{"formula": "Hf₈RhCu₃", "sg": "P4/mmm", "xc": "DFT-r2SCAN", "nearest neighbours (Hf–Rh) [Å]": 2.81, "nearest neighbours (Hf–Cu) [Å]": 2.84}
{"formula": "MgIn₂Se₄", "sg": "P4̄2m", "xc": "r²SCAN+rVV10", "shear modulus [GPa]": 17.7, "Young's modulus [GPa]": 45.9, "Poisson ratio": 0.29, "density [g/cm³]": 4.81, "hydrostatic bulk modulus [GPa]": 36.6, "universal anisotropy index": 1.5}
{"formula": "ZnInON", "sg": "Pmc21", "xc": "r²SCAN shifted to the HSE06 gap", "refractive index at long wavelengths": 2.43, "electronic permittivity": 5.93, "refractive index at 589 nm": 2.40, "birefringence at long wavelengths": 0.021, "birefringence at 589 nm": 0.259, "onset of direct absorption at 1 per μm [eV]": 1.14}
{"formula": "KCe2Cl6", "sg": "C2/c", "xc": "r²SCAN+U", "electrons per atom (filled shells, K 3p)": 5.8, "band centre from the valence band top (filled shells, K 3p) [eV]": -15.91, "electrons per atom (filled shells, Ce 5d)": 1.2, "band centre from the valence band top (filled shells, Ce 5d) [eV]": -5.80, "electrons per atom (filled shells, Ce 4f)": 1.4, "band centre from the valence band top (filled shells, Ce 4f) [eV]": -0.83}
{"formula": "Sc3MgIr2", "sg": "P4/mmm", "xc": "DFT-r2SCAN", "nearest neighbours (Sc–Ir) [Å]": 2.74, "nearest neighbours (Mg–Mg) [Å]": 3.13}
{"formula": "Co₃Ir", "sg": "I4/mmm", "xc": "DFT-r2SCAN", "bulk over shear modulus": 2.14, "longitudinal sound speed [km/s]": 5.42, "transverse sound speed [km/s]": 2.91, "mean sound speed [km/s]": 3.25, "Debye temperature [K]": 422, "minimum lattice thermal conductivity [W/(m K)]": 1.2}
{"formula": "K2B2Se3O10", "sg": "Pnma", "xc": "DFT-r2SCAN", "electron mass (along c) [m_e]": 1.7, "electron mass (along a) [m_e]": 1.8}
{"formula": "Sr3Nb2VO9", "sg": "P-3m1", "xc": "r²SCAN+U shifted to the HSE06 gap", "computed onset above band gap [eV]": 0.42, "onset of direct absorption at 10 per μm [eV]": 1.59, "direct absorption at 589 nm [per μm]": 55, "efficiency of an ideal solar cell 0.5 μm thick by direct absorption [%]": 20.9}